We ran DFT-HSE06 on substitutional C at the O site with added H near the interface between amorphous Al2O3 and bixbyite In2O3(001) (in bixbyite In2O3, 6.2 Å from interface 1) (remark: one site in one model; one charge is only metastable; the passivant doesn't stay bonded at the defect; includes a wider rearrangement of the stack; an unsure charge correction; its depth differs with its charge; this method missed its lab check) and found that its transition level above valence band of bixbyite In2O3 (+5/+4) is 3.10 eV.